Calculated properties

rev-vdW-DF2 run on the reaction Ti(N(CH3)2)4* → Ti(N(CH3)2)3* + N(CH3)2* on Si-terminated C54-TiSi2(111) precovered with 13.2 H per nm², 1.82 nm² cell (remark: this method missed its lab check on clean surfaces' barriers; the layer has a lower arrangement that the search missed; the surface itself rearranges; counts from the reactant's rearranged layer; the top may be too high, as its layer is in a higher form than the reactant's; the search may have missed a lower arrangement of the layer; may include a further rebuilding of the surface; any barrier to entering the layer is left out) finished: saddle-point energy with respect to the gaseous reactant = -0.30 eV
PBEsol ΔSCF on r2SCAN+rVV10 geometries run on amorphous HfO2 with 6.7 OH per nm², Cl atom (bonded to Ge, and to Hf of the surface) of intact adsorbed GeCl4, coverage 0.84 per nm² (remark: not checked against measurements; one small patch, and a learned potential made the glass; at best metastable, as a reacted form is lower) finished: ΔBE(Cl 2p3/2) vs. Cl bonded to Ge in GeCl4(g) = -3.42 eV
PBEsol run on diffusion of the pair of substitutional C and a vacancy on Si sites along the (211) twin boundary in C11b WSi2 (remark: not checked against measurements) finished: defect formation energy at the boundary minus that of the same defect in bulk WSi2 = -1.29 eV
RPBE//r2SCAN+rVV10 run on fluorinated wurtzite ZnO(10-10) with 11.9 F/nm², ligand transfer F* + Sn(CH3)4 → CH3* + SnF(CH3)3, which hands CH3 to a top Zn atom (originally bonded to 4 F and 1 O), 1.34 nm² surface cell (remark: not checked against measurements; the surface is metastable, as it has a lower form) finished: adsorption energy E_ads prior to reaction, with negative values for exothermic adsorption = 0.49 eV, reaction energy ΔE = E(separated products) − E(separated reactants) = 0.55 eV, energy of reaction from the isolated reactants to the adsorbed products, without desorption = 0.69 eV, product desorption energy = -0.14 eV, reaction energy from the separated reactants to the separated products, in the surface's lowest form found = 0.11 eV
r2SCAN run on S-substituted polar orthorhombic Hf0.5Zr0.5O2 (Pca2_1) with S on 1.56% of the anion sites, zero stress, one Hf16Zr16O63S SQS supercell, coherent switching path through the t-phase (remark: the same calculation in r2SCAN+rVV10 missed its lab check; real films switch at far lower fields) finished: homogeneous-switching coercive field from the path's steepest slope, forward = 11.7 MV/cm, intrinsic coercive field from the maximum slope of the switching path, backward = 12.3 MV/cm
RPBE on rescaled r2SCAN geometries run on an extra Cl atom in amorphous Ta50N32O18, in one cell, at the highest saddle of the easiest endless path, with nearby atoms Ta 2.30, Ta 2.33, Ta 2.45, N 2.48, N 2.62, Ta 2.65, Ta 2.90 Å away, without zero-point energy (remark: not checked against measurements; a cell of the glass isn't fully settled; the settled glass's own saddles weren't calculated, which makes the barrier unsure; an unconverged hop may be higher; for H in metallic glasses such barriers are mostly above the measured ones; a learned potential made the glass) finished: Ea for permeation from Cl2(g) per atom = 3.57 eV
r2SCAN+rVV10 run on β-phase Si3N4 (0001) surface with areal densities of 6.0 NH2/nm² and 6.0 NH/nm², gain peak (mostly the rock of CH3 bonded to O) in the infrared difference spectrum (after less before, reacting groups only, field normal to the surface, 20 cm-1 line width) of the step N-H* + SiPh(OMe)3 → N-SiPh(OMe)2* + MeOH, cell area 1.5 nm² (remark: not checked against measurements; the product may have lower forms) finished: gain in integrated IR intensity per cell, taken as that of one line of matching height = 9.3 km/mol
rev-vdW-DF2 run on Al/Ru-terminated RuAl(110) with adsorbed Al(CH3CH(CH2)CH3)2(EtCp) (remark: an adsorbate's ring lies on the surface, and has nearly left its metal; some starts fell apart, so it may be short-lived) finished: nearest-neighbor distance from adsorbate Al to surface Al = 2.62 Å, d_min(Al–Ru), adsorbate Al to surface Ru = 2.62 Å, d_min(C–Ru), adsorbate C to surface Ru = 2.20 Å, d_min(H–Ru), adsorbate H to surface Ru = 1.95 Å, d_min(C–Al), adsorbate C to surface Al = 2.52 Å, longest intra-adsorbate Al-C bond length = 2.07 Å
one-shot HSE06 on r2SCAN+rVV10 orbitals and geometries run on a free-standing (-111) film of 6 cation layers cut from monoclinic (P21/c) Hf0.5Zr0.5O2, Hf and Zr in alternate planes, bare, doped with 1 Y for Hf and 1 interstitial H per 44 Å² cell, dopants in the second cation layer (remark: not checked against measurements; the k-mesh can miss a band edge) finished: ionization potential (IP) at the face nearest the dopants = 7.55 eV, ionization energy at the surface far from the dopants = 7.48 eV, χ (dopant-side surface) = 2.45 eV, EA (far face) = 2.38 eV, theoretical Eg (counting any surface states) = 5.1 eV
rev-vdW-DF2 run on bare Ru(0001), band of the bend of CH bonded to two C and Ru (mixed with the C-C stretch of CH bonded to two C and Ru; bend of CH bonded to two C and two Ru; the 3rd highest in wavenumber of 6 such; 2 modes per cell) at the reacting site before the step C5H5* → C5H4* + H* (earlier: Cp is adsorbed alone), 1.0 nm² cell (remark: not checked against measurements) finished: infrared intensity per cell for polarization perpendicular to the surface = 0.4 km/mol
r2SCAN run on amorphous In-Ga-Zn oxide (In:Ga:Zn = 5:1:3), O atom (bonded to 3 In and 1 Zn; 2.88 Å from the defect) at an O vacancy (charge +2; the missing O was bonded to 2 In and 2 Zn; nearest metals Zn at 2.4 Å, In at 2.6 Å, Zn at 2.6 Å, In at 2.7 Å and In at 3.3 Å) (remark: not checked against measurements; a learned potential made the glass; includes a lasting rearrangement of the glass; without the cell's charged background, about 0.2 eV higher per unit of positive charge; with the core hole its sign may differ) finished: initial-state oxygen 1s core-electron binding energy minus its mean value in the film without defects = 0.37 eV, initial-state O 1s core-level binding energy shift relative to the same atom in the defect-free structure = 0.11 eV
HSE06 + one-dimensional multiphonon theory run on N2 O1 Si2 in Cmc2_1, #36, Cr_Si, net magnetization 3 μB (q = -3), 4 μB (q = -4) (remark: one charge is never the lowest (negative U); the same atoms are lower as another defect; the spin is unsure; an unsure charge correction; the repulsion is overstated; such values missed their lab check badly, and real capture can be far faster) finished: σn(T = 300 K) for direct multiphonon capture of an electron at a defect of charge -3 = 4.8e-24 cm², σn(T = 450 K) for direct multiphonon capture of an electron at a defect of charge -3 = 7.7e-23 cm², direct multiphonon electron capture coefficient at 300 K for the defect in charge state -3 = 8.3e-17 cm³/s, activation energy of the electron capture cross-section near 300 K, charge state -3 = 0.19 eV
r2SCAN run on amorphous In-Ga-Zn oxide (In:Ga:Zn = 1:2:1), O atom (bonded to 2 In and 2 Zn at 1.95 to 2.37 Å), defect-free, quenched sample 8 (remark: such values missed their lab check; a learned potential made the glass) finished: ¹⁷O quadrupolar coupling constant C_Q = 4.11 MHz, EFG tensor asymmetry = 0.42
HISS run on H at an interstitial site in amorphous In-W oxide (In:W = 14:1 at. ratio), realization no. 1 of the 156-atom cell, electron chemical potential at the CBM, atomic reference ½H2 (remark: a learned potential made the glass; not checked against measurements; includes a lasting rearrangement of the glass) finished: energy of formation at the most favourable site as a hydroxyl group with two neighbouring trapped electrons (charge -1) = 0.01 eV
rev-vdW-DF2 run on CH2CHCH2 adsorbed on the Si-terminated NiSi2(111) surface precovered with 7.8 Si atoms/nm², surface cell area 1.15 nm² (remark: the surface itself rearranges) finished: d_min(C–Si), adsorbate C to surface Si = 1.92 Å, longest intra-adsorbate C-H bond length = 1.11 Å, longest C–C bond in the adsorbed species = 1.54 Å
HSE06 (partly with r2SCAN force constants) + T-matrix and Boltzmann transport run on Ga1 In1 O4 Zn1 in R3m, #160, B_In, ordered model, defect charge +3, 1 unpaired electron, B relaxed off-centre, carriers not scattering phonons, 1·10²⁰ defects/cm³ (remark: the same calculation in r2SCAN missed its lab check on dopants that give free carriers; the defect's scattering is probably a little low; leaves out scattering by the defect's spin or reorientation; the real, disordered material conducts heat much less well) finished: κL (⊥ c, 300 K) = 17.3 W/m·K, lattice contribution to the thermal conductivity in the c direction at 300 K = 12.4 W/m·K
rev-vdW-DF2 with HSE06 band edges run on ordered Mg0.5Zn0.5Se in P-4m2, #115, Zr_Zn, ordered alloy, chemical potentials referenced to the elemental phases (remark: not checked against measurements) finished: ΔHf (EF = E_VBM + Eg/2) = -0.02 eV, stable charge state q at midgap EF = 2 e
r2SCAN+rVV10 run on amorphous Si42C10O64 cell representing H-free SiOC with 9 at.% C, reaction Si-O + H2S → Si-SH + H-O of one molecule with one Si-O bond, attack at the Si of one SiO3C1 unit, 1.68 Å bond picked for low saddle-point energy, leaving O shared by 2 Si with a bridging angle of 125° (remark: this method missed its lab check on reaction energies; the glass is a bond-switching model) finished: reaction energy relative to the gas-phase molecule and the pristine glass (negative = exothermic) = -0.77 eV
r2SCAN run on Ta4N5 in I4/m, interstitial Re (remark: not checked against measurements) finished: heat of solution of Re from bulk rhenium = 3.78 eV
PBEsol ΔSCF on r2SCAN+rVV10 geometries run on bare hexagonal La2O3(0001) surface, Si atom (in C3H9Si; bonded to 3 C, and to O of the surface) of reacted SiHMe3 (split into C3H9Si (on O) and H (on La)), adsorbed at a surface density of 0.83 × 10¹⁴ per cm² (remark: not checked against measurements; other products may be lower; a little less sure, as it converged slowly) finished: core-level Si 2p3/2 binding-energy shift (relative to Si bonded to H and 3 C in gaseous SiHMe3) = -0.63 eV
rev-vdW-DF2//r2SCAN+rVV10 run on bare amorphous Al2O3, etch step *AlF2 + HF(g) → *AlF2-F + H (on 1 O), where F is shared with Al (HF splitting its H-F bond; once the site has reacted with 2 HF), at a site with one Al that starts bonded to F at 1.67, F at 1.75, O at 1.87, O at 1.89 and O at 1.94 Å, 1.11 nm² cell (remark: not checked against measurements; a barrierless path may exist; a higher saddle may lie on the way; one patch of a glass that a learned potential made; the molecule first splits at other atoms; the saddle covers only a later part of the step) finished: kinetic barrier relative to an intermediate state = 0.70 eV, TS energy relative to isolated reactants = -0.57 eV
r2SCAN+rVV10 run on otherwise clean Si0.5Ge0.5(001)-(2×1) coherently strained to Si (−2.0% strain), reaction GaCH3* → Ga* + CH3* (decomposition of an adsorbed fragment; the group's CH3 moves to a surface Ge atom that is two bonds from its site) bridging the two atoms of one dimer (Si and Si), 2.36 nm² surface cell (remark: not checked against measurements; one random arrangement of the alloy; the initial surface has a lower form; the surface rearranged as it relaxed) finished: reaction energy = -0.85 eV, ΔEr (product at best site found) = -1.05 eV
HSE06 run on monoclinic ZrO2, Os_Zr, Q = 0, S = 1, ~C1 finished: net unpaired spin on all oxygen atoms combined = 0.43 electrons, net unpaired spin on all osmium atoms combined = 1.53 electrons, net unpaired spin on all zirconium atoms combined = 0.04 electrons
PBEsol run on W in Im-3m, #229, random distribution of Ti on the W sublattice, 12.0 for every 100 atomic sites of the perfect crystal finished: density = 18.0 g/cm3, ΔV/V0 vs. the defect-free crystal with equal site count (uncertainty ≥ 0.5 percentage points) = -0.3 %